Simulation summary

r²SCAN+rVV10 run on C12As4N12BrF31 [P1, no. 1], (-111) slab finished: γ_surf = 0.14 J/m²
DFT (r2SCAN) run on Ba4Sb2Te [I-42d, no. 122], (213) slab finished: γ_surf = 0.52 J/m²
DFT (r2SCAN) run on niobium arsenide [P-6m2, no. 187], (21-31) slab finished: γ_surf = 2.12 J/m²
r²SCAN+rVV10 run on Cs12(HF)(SH)6(SeH)4Te [Pm, no. 6], (111) slab finished: γ_surf = 0.26 J/m²
DFT (r2SCAN) run on PrCuAl3 [I4mm, no. 107], (112) slab finished: γ_surf = 1.33 J/m²
r²SCAN+rVV10 run on PbSn3Nb4O12F4 [P1], (100) surface finished: γ_surf = 0.28 J/m²
DFT (r2SCAN) run on Ti2GeSi2Te [P4mm, no. 99], (001) slab finished: γ_surf = 0.37 J/m²
DFT (r2SCAN) run on CrSi11O25 [P1, no. 1], (-121) slab, ISPIN = 1 (remark: may be polar) finished: γ_surf = 1.46 J/m²
DFT (r2SCAN) run on KBa3MgTa3N8 [P21/c], (010) surface (remark: may be polar) finished: γ_surf = 1.20 J/m²
DFT (r2SCAN) run on K3RhHfSb3F24 [Pmm2, no. 25], (101) slab finished: γ_surf = 0.19 J/m²
r²SCAN+rVV10 run on Li3Ti5Ir3Pt2Sn5 [I-4m2], (110) surface finished: γ_surf = 2.19 J/m²
r²SCAN+U run on Mg2VF6 [P4_2/mnm, no. 136], (100) slab finished: γ_surf = 0.89 J/m²